Relaxed structures from a DFT study of these cases:
- an inhibitor layer of 1-octanethiol (bound by OctSH + OH* → C8H17S* + H2O) on amorphous HfO2 with 6.7 OH per nm²
- a full inhibitor layer of 1-octanethiol (bound by OctSH + OH* → C8H17S* + H2O) on amorphous HfO2 with 6.7 OH per nm²

They can include metastable forms and reference structures, such as a clean host or a free molecule. Learned potentials proposed many of the starting structures, and made any amorphous part.

A slab (H14Hf28O63), relaxed in r2SCAN+rVV10 with the first 49 atoms held:
105
Lattice="11.0452 0 0 -0.3012 10.8186 0 0 0 37.5" pbc="T T F"
H 3.936 6.808 6
O 4.147 7.473 6.655
H 0.503 1.544 7.021
H 2.618 3.776 7.005
O 1.034 0.885 7.479
O 1.971 3.436 7.627
H 6.892 8.544 7.691
O 1.544 9.102 7.87
O 9.528 8.735 8.066
Hf 3.057 7.979 8.209
H 4.377 10.627 8.22
O 2.018 6.307 8.3
O 4.565 9.685 8.312
O 6.901 8.257 8.61
Hf -0.088 9.996 8.559
O 10.165 4.413 8.75
Hf 2.333 1.742 8.914
O 4.261 1.958 8.916
Hf 1.026 4.792 8.981
H 6.879 6.044 8.958
O 9.872 0.572 9.287
O 6.962 5.309 9.578
O 7.571 2.533 9.751
Hf 8.725 8.243 9.782
O 1.72 0.124 9.932
Hf 5.617 9.168 10.042
O 1.548 3.061 10.13
Hf 8.717 4.309 10.109
O 3.958 7.954 10.117
Hf 5.618 2.347 10.356
O 9.403 6.454 10.39
O 10.53 9.066 10.431
O 5.564 0.263 10.567
Hf 8.797 1.012 10.78
O 7.66 9.826 10.836
O 0.983 5.385 10.872
O 5.046 4.194 10.951
O 6.887 7.56 10.973
O 9.74 2.813 11.216
Hf 6.206 5.764 11.69
O 1.466 8.172 11.661
Hf 0.733 10.249 11.7
Hf -0.152 6.857 11.828
Hf 0.517 3.438 11.92
O 7.726 4.499 11.956
O 4.279 2.079 12.061
O 6.846 1.814 12.203
Hf 3.387 7.977 12.179
O 5.192 9.052 12.168
O 9.958 0.164 12.262
O 0.982 1.478 12.339
O 4.174 6.113 12.329
O 2.798 10.178 12.549
Hf 5.151 0.299 12.635
O 10.298 5.037 12.595
Hf 7.383 8.697 12.745
Hf 4.027 4.005 12.766
O 9.406 8.091 12.791
O 2.089 3.872 13.161
O 6.733 6.885 13.467
O 6.688 10.459 13.488
Hf 7.481 3.124 13.61
O 5.773 4.241 13.608
O 0.452 9.903 13.728
O 0.391 6.871 13.918
Hf 10.789 1.062 13.989
O -0.07 3.154 14.228
O 3.018 8.11 14.241
O 8.861 1.724 14.26
O 4.432 0.15 14.534
Hf 10.225 5.152 14.58
O 8.282 4.697 14.803
Hf 10.157 8.595 14.752
O 7.941 8.763 14.834
Hf 2.248 10.085 14.761
H 5.799 4.863 14.924
O 3.204 5.2 15.015
Hf 7.912 0.129 15.14
O 1.573 1.224 15.07
O 6.565 1.865 15.093
Hf 1.864 3.327 15.162
O 3.904 2.859 15.302
Hf 7.419 6.693 15.376
Hf 1.93 6.801 15.373
O 9.629 10.519 15.393
O 9.46 6.838 15.618
O 0.747 5.048 15.819
O 5.882 5.307 15.843
O 0.994 8.62 15.859
Hf 4.931 1.326 16.088
O 3.119 10.685 16.713
O 6.248 10.702 16.712
Hf 4.189 4.675 16.803
O 6.637 7.645 16.954
H 6.154 9.774 17.001
O 2.353 3.588 17.247
O 2.959 6.459 17.167
H 6.05 7.141 17.538
H 2.522 10.74 17.464
O 5.051 2.807 17.611
H 1.681 4.162 17.632
H 3.165 6.923 17.982
H 5.464 2.815 18.475
O 4.911 5.539 18.488
H 5.645 5.209 19.008

A slab (C32H78Hf28O59S4), relaxed in r2SCAN+rVV10 with the first 49 atoms held:
201
Lattice="11.0452 0 0 -0.3012 10.8186 0 0 0 37.5" pbc="T T F"
H 3.936 6.808 6
O 4.147 7.473 6.655
H 0.503 1.544 7.021
H 2.618 3.776 7.005
O 1.034 0.885 7.479
O 1.971 3.436 7.627
H 6.892 8.544 7.691
O 1.544 9.102 7.87
O 9.528 8.735 8.066
Hf 3.057 7.979 8.209
H 4.377 10.627 8.22
O 2.018 6.307 8.3
O 4.565 9.685 8.312
O 6.901 8.257 8.61
Hf -0.088 9.996 8.559
O 10.165 4.413 8.75
Hf 2.333 1.742 8.914
O 4.261 1.958 8.916
Hf 1.026 4.792 8.981
H 6.879 6.044 8.958
O 9.872 0.572 9.287
O 6.962 5.309 9.578
O 7.571 2.533 9.751
Hf 8.725 8.243 9.782
O 1.72 0.124 9.932
Hf 5.617 9.168 10.042
O 1.548 3.061 10.13
Hf 8.717 4.309 10.109
O 3.958 7.954 10.117
Hf 5.618 2.347 10.356
O 9.403 6.454 10.39
O 10.53 9.066 10.431
O 5.564 0.263 10.567
Hf 8.797 1.012 10.78
O 7.66 9.826 10.836
O 0.983 5.385 10.872
O 5.046 4.194 10.951
O 6.887 7.56 10.973
O 9.74 2.813 11.216
Hf 6.206 5.764 11.69
O 1.466 8.172 11.661
Hf 0.733 10.249 11.7
Hf -0.152 6.857 11.828
Hf 0.517 3.438 11.92
O 7.726 4.499 11.956
O 4.279 2.079 12.061
O 6.846 1.814 12.203
Hf 3.387 7.977 12.179
O 5.192 9.052 12.168
O 9.971 0.191 12.265
O 1.01 1.497 12.36
O 4.182 6.128 12.358
Hf 5.142 0.294 12.646
O 10.283 5.028 12.599
O 2.796 10.191 12.554
Hf 7.379 8.701 12.738
Hf 4.051 3.944 12.828
O 9.403 8.107 12.772
O 2.079 4.037 13.176
O 6.767 6.893 13.467
O 6.686 10.464 13.483
Hf 7.478 3.17 13.573
O 5.806 4.353 13.632
O 0.436 9.918 13.717
O 0.371 6.859 13.9
Hf 10.803 1.085 14.004
O -0.023 3.16 14.229
O 2.968 8.102 14.227
O 8.876 1.78 14.271
O 4.444 0.069 14.585
Hf 10.249 5.138 14.588
Hf 10.14 8.618 14.73
Hf 2.219 10.067 14.749
O 3.883 2.797 14.791
O 8.285 4.728 14.842
O 7.943 8.764 14.837
O 6.541 1.922 14.983
H 5.667 5.059 15.03
Hf 7.919 0.168 15.12
O 1.583 1.227 15.114
Hf 1.913 3.356 15.14
O 3.207 5.238 15.252
Hf 7.494 6.689 15.358
Hf 1.872 6.831 15.368
O 9.623 10.542 15.381
O 9.5 6.842 15.603
O 0.761 5.029 15.845
O 0.911 8.621 15.837
Hf 4.895 1.507 15.937
O 5.799 5.548 15.917
O 6.615 0.104 16.688
H 7.694 2.945 16.972
Hf 4.151 5.103 17.056
H 6.151 10.07 17.133
S 3.291 10.365 17.122
O 2.757 3.456 17.158
O 2.904 6.833 17.163
H 9.165 8.711 17.507
S 6.936 7.699 17.628
H 3.011 7.448 17.898
S 5.488 3.022 17.964
C 7.316 3.181 17.969
H 2.313 3.318 18
H 7.548 4.232 18.166
H 9.536 6.354 18.248
H 9.951 2.319 18.336
C 8.555 8.262 18.297
H 1.238 10.401 18.364
C 2.271 10.664 18.605
H 2.62 0.916 18.821
H 7.706 1.234 18.779
C 7.901 2.28 19.041
C 9.295 7.127 18.987
H 0.269 7.907 18.995
H 8.333 9.056 19.016
H 4.875 9.806 19.237
C 9.391 2.507 19.264
H 6.444 5.375 19.449
H 9.564 3.561 19.52
S 4.083 5.852 19.471
H 2.68 8.79 19.582
H 8.61 6.666 19.709
C 10.564 7.56 19.717
C 2.807 9.86 19.782
H 0.506 5.651 19.923
H 0.98 1.863 19.986
H 7.374 2.462 19.983
H 9.879 0.569 20.075
C 4.273 10.129 20.094
H 4.743 0.391 20.195
C 5.725 5.621 20.231
C 9.922 1.621 20.385
H 10.335 8.419 20.361
C 0.085 6.43 20.574
H 6.016 6.613 20.594
H 6.702 8.9 20.56
H 2.186 10.077 20.659
C 0.288 1.967 20.833
H 5.523 3.619 20.99
H 0.326 3.023 21.129
H 7.935 4.414 21.116
H 10.303 5.956 21.122
H 1.995 7.309 21.051
H 9.248 1.707 21.248
H 4.435 8.357 21.294
C 4.773 9.4 21.333
C 5.804 4.611 21.361
C 6.293 9.425 21.434
H 6.651 10.462 21.359
H 2.878 1.347 21.648
C 1.14 6.874 21.578
H 0.735 0.045 21.696
H 2.08 4.962 21.819
C 7.22 4.593 21.931
H 8.637 7.983 21.862
C 0.768 1.102 21.99
H 5.085 4.87 22.145
H 0.72 7.67 22.209
H 4.329 9.837 22.235
H 7.461 5.591 22.32
C 2.166 1.458 22.475
C 1.639 5.737 22.458
H 8.813 9.619 22.466
H 7.271 2.556 22.633
H 2.19 2.519 22.749
C 8.357 8.646 22.689
C 6.84 8.793 22.705
H 0.06 1.197 22.824
H 9.593 3.54 22.769
H 6.383 7.804 22.847
C 7.456 3.564 23.027
H 0.789 5.271 22.978
H 3.534 6.611 22.951
H 2.291 10.364 23.406
C 2.675 6.183 23.482
C 8.87 3.644 23.589
H 6.537 9.392 23.573
C 2.611 0.609 23.658
H 6.73 3.713 23.835
H 3.577 4.237 23.813
H 10.004 7.977 23.949
H 3.626 0.859 23.976
H 9.035 4.647 24.004
C 8.92 8.1 23.994
H 2.258 6.997 24.088
H 9.072 1.598 24.224
H 8.484 7.125 24.229
C 3.135 5.052 24.392
H 1.948 0.756 24.513
H 0.264 2.745 24.472
C 9.171 2.603 24.657
H 8.694 8.768 24.829
H 2.295 4.635 24.952
H 3.882 5.391 25.113
C 10.558 2.755 25.27
H 8.416 2.664 25.451
H 10.634 3.741 25.741
H 10.827 0.678 25.83
C 10.873 1.669 26.289
H 0.824 1.792 26.717
H 10.152 1.683 27.11
